## Sn2CuEu (Cmcm)
r²SCAN results
magnetization M: 0.00 μ_B/atom

## Rh14FeMn (P4/mmm)
r²SCAN results
magnetization M: 0.00 μ_B/atom

## NpSb2O6 (C2/m)
r2SCAN+rVV10 results
magnetization M: 0.00 μ_B/atom

## RhLa3 (Cmcm)
r²SCAN results
magnetization M: 0.06 μ_B/atom

## NbFe2Sr3O9 (P-3m1)
r2SCAN+U results
magnetization M: 0.60 μ_B/atom

## MnSrCs2Br6 (P-3m1)
r2SCAN+U+rVV10 results
magnetization M: 0.00 μ_B/atom

## Pt3MnTi2 (P4/mmm)
r²SCAN results
magnetization M: 0.22 μ_B/atom

## NiCu2O4 (I41/a)
r2SCAN+U results
magnetization M: 0.00 μ_B/atom